Simulation summary

r2SCAN+rVV10 run on Si0.5Ge0.5(100)-(2×1), initially with one H on each dimer atom, in which 6.5 H per nm² have been swapped for Br, removal of one surface atom as SiBr4(g), 1.23 nm² slab cell (remark: not checked against measurements; an upper bound; one random arrangement of the alloy) finished: lowest removal energy found among the sites, with any ligands supplied by the surface = 4.16 eV
rev-vdW-DF2//r2SCAN+rVV10 run on reconstructed bare β-Ga2O3(010) after substitution of Cl for O (2.9 O sites per nm², 2 Cl per site), removal of one surface atom as GaCl3(g), 1.37 nm² slab cell (remark: not checked against measurements; a rebuilt layer, which a real surface needn't reach; an upper bound) finished: lowest removal energy found among the sites, with any ligands supplied by the surface = 3.07 eV
rev-vdW-DF2//r2SCAN+rVV10 run on Br-adsorbed Mo(110) (θ = 4.8 Br/nm², initially adsorbate-free surface), removal of one surface atom as Mo(g), 0.84 nm² slab cell (remark: not checked against measurements; an upper bound) finished: lowest removal energy found among the sites, with any ligands supplied by the surface = 7.85 eV
rev-vdW-DF2//r2SCAN+rVV10 run on Si(110), with one H on each top Si atom, after adsorbing 9.6 H per nm², removal of one surface atom as SiH3(g), 1.25 nm² cell (remark: not checked against measurements; a rebuilt layer, which a real surface needn't reach; an upper bound) finished: lowest removal energy found among the sites, with any ligands supplied by the surface = 3.27 eV
RPBE//r2SCAN+rVV10 run on bare m-HfO2(001) + 5.7 HBr(ads)/nm² in a rearranged geometry, removal of one surface atom as H2O(g), 1.05 nm² slab cell (remark: not checked against measurements; a rebuilt layer, which a real surface needn't reach; an upper bound) finished: lowest removal energy found among the sites, with any ligands supplied by the surface = 0.41 eV
HSE06//r2SCAN+rVV10 run on fully dehydroxylated, siloxane-bridged α-quartz SiO2(0001) following uptake of 2.8 HF/nm² on the clean surface, removal of one surface atom as H2O(g), 1.44 nm² slab cell (remark: not checked against measurements; a rebuilt layer, which a real surface needn't reach; an upper bound) finished: lowest removal energy found among the sites, with any ligands supplied by the surface = 1.65 eV
r2SCAN+rVV10 run on F/TiN(100) with 11.2 F atoms nm⁻² adsorbed on the originally clean surface, removal of one surface atom as TiF(g), 0.71 nm² slab cell (remark: not checked against measurements; an upper bound; the slab may be too thin) finished: lowest removal energy found among the sites, with any ligands supplied by the surface = 7.53 eV
rev-vdW-DF2//r2SCAN+rVV10 run on F-adsorbed Ru(0001) (θ = 5.3 F/nm², initially adsorbate-free surface), removal of one surface atom as RuF4(g), 0.76 nm² slab cell (remark: not checked against measurements; an upper bound) finished: lowest removal energy found among the sites, with any ligands supplied by the surface = 7.06 eV
RPBE//r2SCAN+rVV10 run on F-adsorbed Cu(110) (θ = 2.8 F/nm², initially adsorbate-free surface), removal of one surface atom as CuF(g), 0.72 nm² slab cell (remark: not checked against measurements; an upper bound) finished: lowest removal energy found among the sites, with any ligands supplied by the surface = 2.98 eV
r2SCAN+rVV10 run on originally adsorbate-free Ge(100) with buckled dimer rows in p(2×2) order, with 4.7 H nm⁻² added by adsorption, removal of one surface atom as GeH2(g), 1.28 nm² slab cell (remark: not checked against measurements; an upper bound) finished: lowest removal energy found among the sites, with any ligands supplied by the surface = 5.02 eV
HSE06//r2SCAN+rVV10 run on initially bare monoclinic ZrO2(-111), after replacing 10.5 O per nm² by 2 F each, removal of one surface atom as ZrF4(g), 1.33 nm² cell (remark: not checked against measurements; a rebuilt layer, which a real surface needn't reach; an upper bound) finished: lowest removal energy found among the sites, with any ligands supplied by the surface = 1.36 eV
HSE06//r2SCAN+rVV10 run on Cl/GaAs(110) with 5.9 Cl atoms nm⁻² adsorbed on the originally clean surface, removal of one surface atom as AsCl3(g), 1.35 nm² slab cell (remark: not checked against measurements; a rebuilt layer, which a real surface needn't reach; an upper bound) finished: lowest removal energy found among the sites, with any ligands supplied by the surface = 4.63 eV
rev-vdW-DF2//r2SCAN+rVV10 run on Br-adsorbed Al(111) (θ = 4.8 Br/nm², initially adsorbate-free surface), removal of one surface atom as AlBr3(g), 0.83 nm² slab cell (remark: not checked against measurements; a rebuilt layer, which a real surface needn't reach; an upper bound) finished: lowest removal energy found among the sites, with any ligands supplied by the surface = 1.33 eV
HSE06//r2SCAN+rVV10 run on initially bare GaN(10-10), after adsorbing 6.1 F per nm², removal of one surface atom as GaF3(g), 0.99 nm² cell (remark: not checked against measurements; a rebuilt layer, which a real surface needn't reach; an upper bound) finished: lowest removal energy found among the sites, with any ligands supplied by the surface = 3.27 eV
HSE06//r2SCAN+rVV10 run on initially bare anatase TiO2(101), after replacing 2.6 O per nm² by 2 Br each, removal of one surface atom as TiBr4(g), 1.16 nm² cell (remark: not checked against measurements; an upper bound) finished: lowest removal energy found among the sites, with any ligands supplied by the surface = 4.59 eV
RPBE//r2SCAN+rVV10 run on hydroxylated α-Al2O3(0001), with 15.3 bridging OH per nm², after replacing 10.2 OH per nm² by Cl, removal of one surface atom as AlCl3(g), 1.37 nm² cell (remark: not checked against measurements; a rebuilt layer, which a real surface needn't reach; an upper bound) finished: lowest removal energy found among the sites, with any ligands supplied by the surface = 0.36 eV
r2SCAN+rVV10 run on initially bare AlN(10-10), after replacing 2.2 N per nm² by 3 Br each, removal of one surface atom as AlBr3(g), 0.93 nm² slab cell (remark: not checked against measurements; an upper bound) finished: lowest removal energy found among the sites, with any ligands supplied by the surface = 5.26 eV
RPBE//r2SCAN+rVV10 run on monolayer MoS2, after adsorbing 2.9 H per nm², removal of one surface atom as H2S(g), 1.40 nm² cell (remark: not checked against measurements; an upper bound) finished: lowest removal energy found among the sites, with any ligands supplied by the surface = -3.15 eV
rev-vdW-DF2//r2SCAN+rVV10 run on rearranged OH-bearing amorphous InGaZnO4 surface at an adsorbed HCl coverage of 3.4 nm⁻², removal of one surface atom as ZnCl2(g), 1.16 nm² slab cell (remark: not checked against measurements; a rebuilt layer, which a real surface needn't reach; an upper bound; one patch of a glass that a learned potential made) finished: lowest removal energy found among the sites, with any ligands supplied by the surface = 2.09 eV
HSE06//r2SCAN+rVV10 run on β-Si3N4(10-10) slab, initially clean, following replacement of nitrogen by chlorine (4.5 N nm⁻², 3 Cl for each), removal of one surface atom as SiCl4(g), 1.32 nm² slab cell (remark: not checked against measurements; a rebuilt layer, which a real surface needn't reach; an upper bound) finished: lowest removal energy found among the sites, with any ligands supplied by the surface = 4.32 eV
RPBE//r2SCAN+rVV10 run on Br/NiSi(010) (coverage 14.2 atoms nm⁻², clean starting surface, Pnma cell with b shortest), removal of one surface atom as Ni(g), 1.13 nm² slab cell (remark: not checked against measurements; a rebuilt layer, which a real surface needn't reach; an upper bound; the starting surface has a lower form) finished: lowest removal energy found among the sites, with any ligands supplied by the surface = 4.37 eV
RPBE//r2SCAN+rVV10 run on Cl-adsorbed Ag(111) (θ = 4.6 Cl/nm², initially adsorbate-free surface), removal of one surface atom as Ag(g), 0.86 nm² slab cell (remark: not checked against measurements; an upper bound) finished: lowest removal energy found among the sites, with any ligands supplied by the surface = 2.16 eV
rev-vdW-DF2//r2SCAN+rVV10 run on Cl/InP(110) with 12.2 Cl atoms nm⁻² adsorbed on the originally clean surface, removal of one surface atom as InCl(g), 1.47 nm² slab cell (remark: not checked against measurements; a rebuilt layer, which a real surface needn't reach; an upper bound) finished: lowest removal energy found among the sites, with any ligands supplied by the surface = 1.91 eV
r2SCAN+rVV10 run on initially bare RuAl(110), after adsorbing 8.0 I per nm², removal of one surface atom as Ru(g), 1.00 nm² cell (remark: not checked against measurements; an upper bound; r2SCAN+rVV10's magnetism here may be an artefact) finished: lowest removal energy found among the sites, with any ligands supplied by the surface = 7.23 eV
rev-vdW-DF2//r2SCAN+rVV10 run on H/NiAl(110) with 17.3 H atoms nm⁻² adsorbed on the originally clean surface, removal of one surface atom as Ni(g), 0.92 nm² slab cell (remark: not checked against measurements; an upper bound) finished: lowest removal energy found among the sites, with any ligands supplied by the surface = 5.53 eV